AlH(CH₃)₂ on the Al/Ni-terminated (110) facet of NiAl after preadsorption of 2.4 Cp rings per nm², 1.64 nm² cell | rev-vdW-DF2 (remark: the layer rearranges into a higher form than its reference, and a lower one may exist; the search may have missed a lower arrangement of the layer) | shortest bond from adsorbate Al to surface Ni: 2.49 Å | shortest bond from adsorbate Al to surface Al: 2.93 Å | shortest bond from adsorbate H to surface Ni: 1.57 Å | longest Al-C bond length within the adsorbate: 2.01 Å | Al-H bond length within the adsorbate: 1.87 Å